Computed values

Compound & Symmetry & Case & Functional & Remark & Result \\
\hline
HfO2 & Pca21 & Lu on Hf's site, charge +1, spin 1, about C1 symmetry, nucleus: Hf with 7 O at 2.05 to 2.21 Å, 2.16 Å from the atom with the most spin & r²SCAN on HSE06 geometries & a lower, rearranged state exists; the electron may be partly the host's own; the isotropic part lacks core polarization & isotropic component of the ¹⁷⁷Hf hyperfine tensor -9.90 MHz; axial part (A∥ − A$_{iso}$)/2 of the ¹⁷⁷Hf hyperfine tensor 0.31 MHz \\
a 4-atom Re cluster on bare β-Si3N4(0001) & - & unreacted with the surface & HSE06+D3(BJ)//r²SCAN+rVV10 & the same calculation in r2SCAN+rVV10 missed its lab check; the surface is metastable, as it has a lower form; the flat form isn't level & E$_{upright}$/heaped − E$_{flat}$ -0.23 eV \\
Al(CH$_{3}$)I* → AlI* + CH$_{3}$* on the Al/Cu-terminated θ-CuAl$_{2}$(101) surface & - & - & harmonic transition-state theory on optB88-vdW//rev-vdW-DF2 & the same calculation in rev-vdW-DF2 missed its lab check on barriers & log10(k$_{f}$/s⁻¹) at 200 °C 3.3; log10(k$_{f}$/s⁻¹) at 300 °C 4.8; log10(k$_{f}$/s⁻¹) at 400 °C 5.8; log10 of the site-normalized backward rate constant in s⁻¹ at unit coverages, 300 °C 6.7 \\
zircon-type hafnium silicate & - & N–Y defect pair (N$_{O}$–Y$_{Hf}$), lowest-energy structure taken separately for each charge & DD-r²SCAN & the pair may not be bound; the supercell may bias an open shell's anisotropy; not checked against measurements & change in formation energy per unit tensile biaxial strain in the (001) plane for charge state -1 with the Fermi level at the valence band maximum -243 meV/%; strain derivative of the defect formation energy for uniaxial stress along [100] (tensile strain positive), charge state -1, E$_{F}$ at the VBM, minimum over defect orientations -140 meV/%; max ∂E$_{form}$/∂ε for [100] uniaxial stress, tension positive, maximum taken over orientations, charge state q = -1, ε$_{F}$ = VBM -90 meV/% \\
amorphous In-Ga oxide (In:Ga = 2:1) & - & O atom (bonded to 3 In; 3.15 Å from the defect) at interstitial H (charge -1; as a hydroxyl; nearest metals In at 2.8 Å, In at 2.8 Å, In at 3.0 Å, In at 3.0 Å and In at 3.2 Å) & LAK on r²SCAN geometries & such values missed their lab check; a learned potential made the glass; metals trap two of the electrons, and in HSE06 such forms are almost never as stable as charge +1; includes a lasting rearrangement of the glass & C_Q (e²qQ/h) of ¹⁷O 5.09 MHz \\
amorphous Ga-Zn oxide (Ga:Zn = 2:1) & - & Ga atom (bonded to 4 O; 2.69 Å from the defect) at an O vacancy (charge 0; the missing O was bonded to 3 Ga; nearest metals Ga at 1.4 Å, Ga at 1.9 Å, Ga at 2.7 Å, Zn at 3.2 Å and Ga at 3.5 Å) & r2SCAN & not checked against measurements; a learned potential made the glass; with the core hole its sign may differ & Ga 1s binding energy shift without final-state effects, relative to the Ga average in the defect-free film 0.53 eV; Ga 1s binding energy shift in the initial-state approximation, relative to the same atom without the defect 0.23 eV \\
N2O adsorbed on bare GaAs(110) & - & coverage 0.74 per nm², intact & r²SCAN+rVV10 & at best metastable, as a reacted form is lower in r2SCAN+rVV10 & min. d(N–Ga), adsorbate N to surface Ga 2.48 Å; largest change in N-O bond length on adsorption -0.009 Å; largest change in N-N bond length on adsorption 0.000 Å \\
the reaction SiH2Cl2* → SiHCl2* + H* on Ni/Si-terminated NiSi(111) precovered with 1.7 CH2CHCH2 per nm² & - & 1.16 nm² cell & rev-vdW-DF2 & not checked against measurements & ΔE$_{rxn}$ (species adsorbed separately) -1.30 eV \\
single Co atom adsorbed on Ti(0001) at a biaxial strain of −1.5% & - & - & r²SCAN+rVV10 & this method missed its lab check on metal adatoms; functionals disagree on its spin & energy of adsorption from the free atom (negative for stable adsorption) -4.188 eV \\
hexagonal boron nitride & - & Al–B defect pair (Al$_{B}$–B$_{N}$), at the measured lattice, charge +3, spin 1/2, about Cs symmetry, nucleus: B with 3 N at 1.42 to 1.51 Å, 2.55 Å from the atom with the most spin, mean of 2 alike & HSE06 & in a test radical the isotropic part was over 25% off the all-electron value & isotropic hyperfine parameter a for ¹¹B 17.7 MHz; A$_{dip}$(¹¹B) (A∥ = A$_{iso}$ + 2A_dip) 1.81 MHz \\
N on O's site near the interface of Al2O3 on Al0.25Ga0.75N(0001) & - & 4.5 Å into the amorphous Al2O3 from interface 2, the N face, (000-1), of Al0.25Ga0.75N against Al2O3, at a site bonded to 3 Al & HSE06 & one site in one model & total spin moment in charge state +1 2 μ_B; minimum bond length at the N atom (N–Al bond), charge state +1 1.936 Å; IAO atomic charge of N for the defect in charge state +1 -0.31 e; largest atomic Hirshfeld spin population, on N, charge state +1 1.60 μ_B \\
AlN(0001) at 3 F per 4 top-layer Al, in which 4.0 N atoms per nm² have each been replaced by 3 F & - & simulation cell with a 1.00 nm² cross-section parallel to the surface & r²SCAN+rVV10 & a rebuilt layer, which a real surface needn't reach; the polar slab has an unscreened field & mean atoms-in-molecules (AIM) charge by Bader partitioning for added F with Al coordination number 2 -0.90 e; average F-Al distance for added F with 2 bonded Al neighbors 1.852 Å \\
the reaction Mo(NH3)(CO)4* → Mo(NH2)(CO)4* + H* on Mo/N-terminated β-Mo2N(001) & - & - & harmonic transition-state theory on optB88-vdW//rev-vdW-DF2 & the same calculation in rev-vdW-DF2 missed its lab check on barriers; a ligand is bound by another atom than usual & log10 of the site-normalized backward rate constant in s⁻¹ at unit coverages, 300 °C -1.3 \\
amorphous indium-zinc oxide (1:1 In:Zn) & - & Zn atom (bonded to 4 O; 3.39 Å from the defect) at an O vacancy (charge 0; the missing O was bonded to 1 In and 2 Zn; nearest metals Zn at 1.7 Å, In at 1.8 Å, Zn at 2.3 Å, Zn at 3.4 Å and Zn at 3.5 Å) & r2SCAN & not checked against measurements; a learned potential made the glass; the structure isn't a minimum in HSE06; with the core hole its sign may differ & Zn 1s binding energy shift without final-state effects, relative to the Zn average in the defect-free film 0.07 eV; Zn 1s binding energy shift in the initial-state approximation, relative to the same atom without the defect 0.04 eV \\
amorphous indium-zinc oxide (1:3 In:Zn) & - & O atom (neighbours Zn at 1.89 Å (which has 3 O), Zn at 2.06 Å (4 O), Zn at 2.06 Å (4 O), In at 2.25 Å (5 O); 1.57 Å from the defect) at an O vacancy (charge +2; the missing O was bonded to 1 In and 3 Zn; nearest metals Zn at 2.1 Å, Zn at 2.1 Å, In at 2.5 Å, Zn at 2.8 Å and In at 3.3 Å), spectrum broadened by 1 eV, photon energies calibrated using the experimental ZnO peak & r²SCAN with a full core hole & not checked against measurements; a learned potential made the glass & σ$_{peak}$ (O K-edge absorption, 1st of 4 peaks) 1.27 Mb; O K-edge XAS peak cross-section (peak 2 of 4) 0.78 Mb; O K-edge XAS peak height (absolute cross section, 3rd of 4 peaks) 0.45 Mb; O K-edge absorption cross section at the 4th of 4 peaks 0.49 Mb \\
gas-phase ligand exchange Pt(CH3)3Cp + AlCl3 → Pt(CH3)3Cl + AlCpCl2 & - & - & transition-state theory with Eckart tunneling on r²SCAN-D4//ωB97X-D3(BJ) & not checked against measurements; in ωB97M-V at 300 °C it's limited by the products' separation, so only an upper bound; overstated, as the saddle lies below the reactants & log₁₀ of the second-order rate constant (cm³ molecule⁻¹ s⁻¹) in the infinite-pressure limit at 100 °C -19.9; log₁₀ of the second-order rate constant (cm³ molecule⁻¹ s⁻¹) in the infinite-pressure limit at 200 °C -17.4; log₁₀ of the second-order rate constant (cm³ molecule⁻¹ s⁻¹) in the infinite-pressure limit at 300 °C -15.8; log₁₀ of the second-order rate constant (cm³ molecule⁻¹ s⁻¹) in the infinite-pressure limit at 400 °C -14.8 \\